DFT results

Crystal  Space group  System  Method  Remark  Result
monoclinic zirconia  -  Cr_Zr center, charge -1, spin 3/2, about C1 symmetry, nucleus: O with 1 Cr at 2.05 Å and 2 Zr at 2.06 to 2.14 Å, 2.05 Å from the atom with the most spin  r2SCAN on HSE06 geometries  -  oxygen-17 quadrupole coupling constant (QCC) -2.59 MHz; Voronoi spin population of the atom 0.015 electrons
alpha-quartz SiO2  P3221  Hf on Si's site next to Zr on Si's site, charge -1, spin 1/2, about C1 symmetry, nucleus: O with 1 Si at 1.58 Å and 1 Hf at 1.95 Å, 3.7 Å from the atom with the most spin  r2SCAN on HSE06 geometries  a lower, rearranged state exists  oxygen-17 quadrupole coupling constant (QCC) -2.79 MHz; Voronoi spin population of the atom 0.061 electrons
monoclinic HfO2  P21/c  F on O's site next to In on Hf's site, charge -1, spin 1/2, on the O site with 3 Hf at a mean 2.08 Å, about C1 symmetry, nucleus: O with 3 Hf at 2.11 to 2.20 Å and 1 In at 2.29 Å, 2.29 Å from the atom with the most spin  r2SCAN on HSE06 geometries  this charge is never the stable one  oxygen-17 quadrupole coupling constant (QCC) 0.64 MHz; Voronoi spin population of the atom 0.033 electrons
ordered Hf0.5Zr0.5O2  Pc, no. 7  nearest-neighbor Al_Zr–Al_Zr pair, polar orthorhombic phase, Hf and Zr in alternate (001) planes, charge -1, spin 1/2, about C1 symmetry, nucleus: O with 1 Al at 2.04 Å, 1 Zr at 2.04 Å, 1 Hf at 2.14 Å and 1 O at 2.24 Å, 2.24 Å from the atom with the most spin  r2SCAN on HSE06 geometries  this charge is never the stable one  oxygen-17 quadrupole coupling constant (QCC) -2.74 MHz; Voronoi spin population of the atom 0.230 electrons
sapphire (alumina)  -  nearest-neighbor Ca_Al–Si_Al pair, charge +2, spin 1, about C1 symmetry, nucleus: O with 4 Al at 1.87 to 2.20 Å and 1 O at 2.15 Å, with the most spin  r2SCAN on HSE06 geometries  -  oxygen-17 quadrupole coupling constant (QCC) -8.10 MHz; Voronoi spin population of the atom 0.485 electrons
beta-gallium oxide  C2/m, no. 12  Hg_Ga center, charge +1, spin 1, on the Ga site with 6 O at a mean 2.00 Å, about Cs symmetry, nucleus: O with 2 Ga at 1.86 to 1.97 Å and 1 Hg at 2.15 Å, 2.15 Å from the atom with the most spin, mean of 2 alike  r2SCAN on HSE06 geometries  -  oxygen-17 quadrupole coupling constant (QCC) 7.19 MHz; Voronoi spin population of the atom 0.297 electrons
argutite (germanium dioxide)  -  nearest-neighbor As_Ge–H_i pair, charge +1, spin 1/2, about C1 symmetry, nucleus: O with 1 H at 0.99 Å, 2 Ge at 1.95 to 1.98 Å and 1 As at 2.21 Å, 2.21 Å from the atom with the most spin  r2SCAN on HSE06 geometries  this charge is never the stable one  oxygen-17 quadrupole coupling constant (QCC) 4.18 MHz; Voronoi spin population of the atom 0.088 electrons
hafnium silicate (HfSiO4)  I41/amd, no. 141  nearest-neighbor F_O–P_Si pair, charge -1, spin 1/2, about C1 symmetry, nucleus: O with 1 P at 1.78 Å and 2 Hf at 2.04 to 2.08 Å, 1.78 Å from the atom with the most spin  DD-PBE0 on HSE06 geometries  this charge is never the stable one; the sign means little, as η is near 1  oxygen-17 quadrupole coupling constant (QCC) -3.02 MHz
cubic Y2O3  Ia-3  N on O's site next to N on O's site, charge +3, spin 1/2, about C1 symmetry, nucleus: O with 4 Y at 2.15 to 2.39 Å, 4.01 Å from the atom with the most spin  r2SCAN on HSE06 geometries  -  oxygen-17 quadrupole coupling constant (QCC) -1.44 MHz; Voronoi spin population of the atom 0.013 electrons
hexagonal lanthanum oxide  P-3m1, no. 164  Ti_La center, charge 0, spin 1/2, about Cs symmetry, nucleus: O with 1 Ti at 1.98 Å and 3 La at 2.36 to 2.37 Å, 1.98 Å from the atom with the most spin  PBEsol on HSE06 geometries  the sign means little, as η is near 1  oxygen-17 quadrupole coupling constant (QCC) -1.77 MHz
rutile TiO2  P42/mnm  Al on Ti's site next to F on O's site, charge +1, spin 1/2, about C1 symmetry, nucleus: O with 1 Al at 1.94 Å and 2 Ti at 2.16 to 2.17 Å, with the most spin  r2SCAN on HSE06 geometries  -  oxygen-17 quadrupole coupling constant (QCC) -12.5 MHz; Voronoi spin population of the atom 0.796 electrons
ZrSiO4  I41/amd  F on O's site next to interstitial H, charge +1, spin 1/2, about C1 symmetry, nucleus: O with 1 Si at 1.61 Å and 2 Zr at 2.20 to 2.23 Å, 2.2 Å from the atom with the most spin  r2SCAN on HSE06 geometries  this charge is never the stable one; the sign means little, as η is near 1  oxygen-17 quadrupole coupling constant (QCC) 2.52 MHz